Computed values

r²SCAN+rVV10 predicts that TiI4 over Ru(0001) partly covered by a (2×2) O adlayer of one-quarter monolayer in hcp threefold hollows (coverage 0.99 per nm², intact) (remark: not checked against measurements; partly dissociated, with a bond stretched by over 18%; at best metastable, as a reacted form is lower in r2SCAN+rVV10; a bond of the surface opens) has an E_slab+ads − E_slab − E_ads,free of -4.77 eV.
RPA+rSE@PBEsol//r²SCAN+rVV10 predicts that SiH3(NMe2) adsorbed on bare Si(100), with buckled dimers (p(2×2)) (coverage 0.85 per nm², intact) (remark: not checked against measurements; at best metastable, as a reacted form is lower in r2SCAN+rVV10) has an E_slab+ads − E_slab − E_ads,free of -1.75 eV.
HSE06-D3//r²SCAN+rVV10 predicts that hexafluorobutadiene adsorbed on hydroxylated monoclinic HfO2(-111), with 2.3 terminal OH, 2.3 bridging OH and 2.3 H2O per nm² (coverage 0.76 per nm², intact) (remark: not checked against measurements; at best metastable, as a reacted form is lower in r2SCAN+rVV10) has an E_slab+ads − E_slab − E_ads,free of -0.60 eV.
rev-vdW-DF2//r²SCAN+rVV10 predicts that (2,4-dimethylpentadienyl)(ethylcyclopentadienyl)ruthenium adsorbed on amorphous Si3N4 with 4.3 NH2 and 4.3 NH per nm² (coverage 0.86 per nm², intact) (remark: not checked against measurements; one small patch, and a learned potential made the glass; the surface is metastable, as it has a lower form) has an E_slab+ads − E_slab − E_ads,free of -0.84 eV.
HSE06-D3//r²SCAN+rVV10 predicts that SiCl2 adsorbed on amorphous Al2O3 with 7.2 OH per nm² (coverage 0.90 per nm², intact) (remark: not checked against measurements; one small patch, and a learned potential made the glass; the surface is metastable, as it has a lower form; at best metastable, as a reacted form is lower in r2SCAN+rVV10; a bond of the surface opens) has an E_slab+ads − E_slab − E_ads,free of -2.04 eV.
r²SCAN+rVV10//rev-vdW-DF2 gives HCl adsorbed on Si-terminated tetragonal MoSi2(112) precovered with 3.2 CH per nm² (1.24 nm² cell) (remark: the same calculation in rev-vdW-DF2 missed its lab check on clean surfaces) a chemisorption or physisorption energy (negative if bound) of -0.30 eV and an adsorption energy penalty vs. the clean surface (positive = weaker binding) of -0.01 eV.
r²SCAN+rVV10//rev-vdW-DF2 predicts that CH3CH2CH2N(CH3)CH3 on the mixed nickel/silicon-terminated NiSi (111) surface (remark: the same calculation in rev-vdW-DF2 missed its lab check) has a chemisorption or physisorption energy (negative if bound) of -1.65 eV and a formation energy referenced to gas-phase CH4, NH3 and H2 of 2.69 eV.
rev-vdW-DF2//r²SCAN+rVV10 predicts that HF adsorbed on bare zinc-blende ZnS(110) (coverage 0.82 per nm², intact) (remark: the same calculation in r2SCAN+rVV10 missed its lab check) has an E_slab+ads − E_slab − E_ads,free of -0.52 eV.
r²SCAN+rVV10 gives CF2 adsorbate on a dried a-SiO2 slab with strained, exposed Si and 1.4 free OH groups/nm² (coverage 0.69 per nm², intact) (remark: this method missed its lab check; one small patch, and a learned potential made the glass; the surface is metastable, as it has a lower form; at best metastable, as a reacted form is lower in r2SCAN+rVV10) an E_slab+ads − E_slab − E_ads,free of -0.42 eV.
optB88-vdW//rev-vdW-DF2 predicts that CH3NCH2 on the Sc/Si-terminated ScSi(010) surface (c < a < b setting) (remark: the same calculation in rev-vdW-DF2 missed its lab check; the program warned about an electronic state) has a chemisorption or physisorption energy (negative if bound) of -1.81 eV and a formation energy referenced to gas-phase CH4, NH3 and H2 of 1.24 eV.
rev-vdW-DF2//r²SCAN+rVV10 predicts that MeOH adsorbed on fluorinated monoclinic ZrO2(-111), with 18.0 F per nm² (coverage 0.75 per nm², intact) (remark: not checked against measurements; the surface is metastable, as it has a lower form; a bond of the surface opens) has an E_slab+ads − E_slab − E_ads,free of -1.12 eV.
rev-vdW-DF2 predicts that SiH3N(CH3)2 adsorbed on Mo(111) (remark: this method missed its lab check; some starts fell apart, so it may be short-lived) has a chemisorption or physisorption energy (negative if bound) of -2.28 eV and a ΔE_form (ref. CH4(g), NH3(g), SiH4(g), H2(g)) of -0.66 eV.